compound & space group & method & calculated energy gap [eV] \\
\hline
KMn5Cl12 & P21/m & HSE06 & 0.43 \\
Ag$_2$Pb$_3$Br$_8$ & C2/m & HSE06 & 3.43 \\
Sc3IrGe2 & Pnma & r²SCAN & 0.00 \\
BaPtSbO$_6$ & P312 & r²SCAN & 0.00 \\